When tetragonal MoNbSi4 in P4/mmm is calculated with DFT (r2SCAN), the phonon-limited resistivity at 300 K along the best direction in r2SCAN is 14.07 μΩ cm, the ratio of the highest to the lowest resistivity by direction in r2SCAN is 3.16, the phonon-limited resistivity at 77 K by Ziman's formula is 1.44 μΩ cm, the rise of the phonon-limited resistivity with temperature at 300 K in r2SCAN is 0.414 % per K, the Drude lifetime of the electrons at 300 K in r2SCAN is 19.6 fs and the plasma energy in r2SCAN is 3.70 eV.